Task: estimate the HSE06 result for CrTa4VB6 (space group P2/m, No. 10).
Answer: DOS near E_F (about ±0.4 eV) 0.210 states/eV per atom

Q: What does WC give for HfCuPb (space group Pnma, No. 62) (-2% equibiaxial strain in (100))?
A: The DOS near E_F (about ±0.4 eV) is 0.542 states/eV per atom.

Task: estimate the HISS result for CaCu2O3 (space group Pmmn, No. 59) (uniaxially strained by -3% along [100]).
Answer: DOS near E_F (about ±0.4 eV) 0.194 states/eV per atom, strain-induced change in total energy 6.140 meV per atom and uniaxial stress (+ tensile, − compressive) -4.815 GPa

Task: estimate the r2SCAN-L result for Hf3Ta4TiSi4 (space group Amm2, No. 38) (+2% equibiaxial strain in (001)).
Answer: DOS near E_F (about ±0.4 eV) 0.541 states/eV per atom